- BaPd8P4 (I4/m, #87): DFT-r2SCAN interband contribution to ε2 at 3 eV 7.0, interband contribution to ε2 at 5 eV 5.5
- Rh4Ir5 (I4/mmm, #139): DFT-r2SCAN interband contribution to ε2 at 3 eV 16, interband contribution to ε2 at 5 eV 4.1
- Sr2Pt4AlSi3 (P-4m2): DFT-r2SCAN interband contribution to ε2 at 3 eV 8.4, interband contribution to ε2 at 5 eV 5.3
- Ba6Au5 (Immm, #71): DFT-r2SCAN interband contribution to ε2 at 0.5 eV 49, interband contribution to ε2 at 0.75 eV 28, interband contribution to ε2 at 1 eV 22, interband contribution to ε2 at 1.25 eV 12, interband contribution to ε2 at 1.5 eV 9.3, interband contribution to ε2 at 2 eV 5.3